First-principles data

At the r2SCAN+rVV10//rev-vdW-DF2 level, the reaction Ru(acac)2(CO)2* → Ru(acac)2(CO)* + CO* on Ru(0001) precovered with 5.0 CH3 per nm² (1.59 nm² cell, acac: acetylacetonate) (remark: the same calculation in rev-vdW-DF2 missed its lab check on clean surfaces' barriers) shows a forward activation barrier from the adsorbed reactant of 0.26 eV and a ΔE$_{TS}$ relative to the clean surface (gas-phase reference for both) of 1.68 eV.
At the optB88-vdW//rev-vdW-DF2 level, the reaction Ru(CO)4* → Ru(CO)3* + CO* on Ru/Si-terminated CsCl-type RuSi(110) precovered with 4.1 CO per nm² (0.97 nm² cell) (remark: the same calculation in rev-vdW-DF2 missed its lab check on clean surfaces' barriers; it may split as it lands; the barrier may be too high, as the path starts above the reactants' lowest state; the saddle has no imaginary mode on a rigid slab) shows a forward activation barrier from the adsorbed reactant of 0.28 eV.
At the RPBE//rev-vdW-DF2 level, the reaction Ir(hfac)(CO)2* → Ir(CO)2* + hfac* on Ir(211) precovered with 2.2 B per nm² (1.82 nm² cell, hfac: hexafluoroacetylacetonate) (remark: DFT didn't follow the whole path) shows a forward activation barrier from the adsorbed reactant of 1.27 eV and an E$_{a}$,app (from the gas-phase reactant) of -0.36 eV.
At the r2SCAN+rVV10//rev-vdW-DF2 level, the reaction Al(CH3)2Cl* → Al(CH3)Cl* + CH3* on Al-terminated γ-TiAl(110) precovered with 7.3 Br per nm² (1.37 nm² cell) (remark: the same calculation in rev-vdW-DF2 missed its lab check on clean surfaces' barriers; the surface itself rearranges; the layer has a lower arrangement that the search missed; the barrier may be too high, as the path starts above the reactants' lowest state; may include a further rebuilding of the surface; the slab's lower magnetic state isn't used) shows a forward activation barrier from the adsorbed reactant of 0.77 eV.
At the optB88-vdW//rev-vdW-DF2 level, cleavage of hydrogen from surface-bound SiHI$_{3}$, with SiI$_{3}$ and H both staying adsorbed, on Mo$_{5}$Si$_{3}$(110) terminated by silicon (remark: the same calculation in rev-vdW-DF2 missed its lab check; it probably has a faster way to split; DFT didn't follow the whole path) shows a forward activation barrier from the adsorbed reactant of 0.31 eV and an E$_{a}$,app (from the gas-phase reactant) of -0.61 eV.
At the RPBE//rev-vdW-DF2 level, the reaction Hf(CH3O)(MeCp)* → Hf(MeCp)* + CH3O* on Hf/N-terminated HfN(100) shows a forward activation barrier from the adsorbed reactant of 1.34 eV.
According to RPBE//rev-vdW-DF2, AlH$_{3}$(N(CH$_{3}$)$_{3}$)* → AlH$_{2}$(N(CH$_{3}$)$_{3}$)* + H* on Mo(110) precovered with 10.7 F per nm² (1.12 nm² cell) (remark: the layer rearranges into a higher form than its reference, and a lower one may exist; an adsorbed state may be short-lived; it may split as it lands; the layer has a lower arrangement that the search missed) has a forward activation barrier from the adsorbed reactant of 0.16 eV.
According to r2SCAN+rVV10//rev-vdW-DF2, the reaction Rh(cod)(Cp)* → Rh(cod)* + (Cp)* on Rh(211) precovered with 7.9 O per nm² (1.78 nm² cell, cod: 1,5-cyclooctadiene) (remark: the same calculation in rev-vdW-DF2 missed its lab check on clean surfaces' barriers; the surface itself rearranges; the layer rearranges into a higher form than its reference, and a lower one may exist; an adsorbate's ring lies on the surface, and has nearly left its metal; the slab's lower magnetic state isn't used) has a forward activation barrier from the adsorbed reactant of 0.24 eV.
According to RPBE//rev-vdW-DF2, the surface reaction WOF$_{4}$* → WOF$_{3}$* + F* on silicon-terminated tetragonal WSi$_{2}$(112) precovered with 4.8 CH$_{3}$/nm² (1.24 nm² cell) (remark: the layer rearranges into a higher form than its reference, and a lower one may exist) has a forward activation barrier from the adsorbed reactant of 2.09 eV and an E$_{a}$,app (from the gas-phase reactant) of 2.13 eV.
According to rev-vdW-DF2, cleavage of hydrogen from surface-bound CH$_{2}$OH, with HCHO and H both staying adsorbed, on Ni$_{2}$Al$_{3}$(10$\bar{1}$1) terminated by aluminum (remark: this method missed its lab check) has a forward activation barrier from the adsorbed reactant of 0.57 eV.
According to r2SCAN+rVV10//rev-vdW-DF2, the dissociation of adsorbed CH$_{2}$N into adsorbed CH$_{2}$ and N on Mo/Si-terminated tetragonal MoSi$_{2}$(110) (remark: the same calculation in rev-vdW-DF2 missed its lab check) has a forward activation barrier from the adsorbed reactant of 1.35 eV.
At the r2SCAN+rVV10//rev-vdW-DF2 level, the dissociation of adsorbed CH$_{3}$CCHC into adsorbed CH$_{2}$CCHC and H on the Al/Ru-terminated RuAl(110) surface (remark: the same calculation in rev-vdW-DF2 missed its lab check; the slab's lower magnetic state isn't used) shows a forward activation barrier from the adsorbed reactant of 0.30 eV.
At the optB88-vdW//rev-vdW-DF2 level, the reaction SiI2OC(CH3)(CHC(CH3)(O))* → acac* + SiI2* on Co/Si-terminated CoSi2(110) (acac: acetylacetonate) (remark: the same calculation in rev-vdW-DF2 missed its lab check) shows a forward activation barrier from the adsorbed reactant of 0.41 eV.
According to r2SCAN+rVV10//rev-vdW-DF2, cleavage of hydrogen from surface-bound CH$_{3}$CH(CH$_{3}$)NH, with CH$_{3}$CH(CH$_{3}$)N and H both staying adsorbed, on NiAl(100) terminated by aluminum (remark: the same calculation in rev-vdW-DF2 missed its lab check) has a forward activation barrier from the adsorbed reactant of 1.32 eV.
At the rev-vdW-DF2 level, the reaction CH3CH(CH3)NH2* → CH3CH(CH3)NH* + H* on Al/Cu-terminated θ-CuAl2(101) (remark: this method missed its lab check) shows a forward activation barrier from the adsorbed reactant of 1.02 eV and an E$_{a}$,app (from the gas-phase reactant) of -0.16 eV.
According to RPBE//rev-vdW-DF2, the reaction Co(cyclo[C(CHCH3)CHCHCHCH])(EtCp)* → Co(EtCp)* + cyclo[C(CHCH3)CHCHCHCH]* on Co(0001) (remark: an adsorbate's ring lies on the surface, and has nearly left its metal) has a forward activation barrier from the adsorbed reactant of 1.06 eV.